DFT results

| crystal | functional | remark | result |
|---|---|---|---|
| single Al atom on unsupported pristine trigonal-prismatic (1H) monolayer WSe2 at 4% equibiaxial tensile strain | rev-vdW-DF2 on r2SCAN+rVV10 geometries | not checked against measurements; at its deepest site the atom has taken the place of one W, which it pushed off | permeation barrier across the sheet, referenced to the lowest-energy site 1.40 eV |
| single Y atom on free-standing monolayer 1H-MoSe2 with one Se of the top layer substituted by O | HSE06+rVV10 on r2SCAN+rVV10 geometries | not checked against measurements; assumes that the spin changes freely | permeation barrier across the sheet, referenced to the lowest-energy site 2.76 eV |
| one C atom on free-standing pristine monolayer 1H-WS2 | rev-vdW-DF2 on r2SCAN+rVV10 geometries | r2SCAN+rVV10 missed the one such barrier measured; the top is a crossing of two spin states, not a saddle; a lower state that displaces an atom of the sheet isn't counted; partly strain, at r2SCAN+rVV10's lattice constant | energy barrier for crossing the sheet from the most stable site 1.87 eV |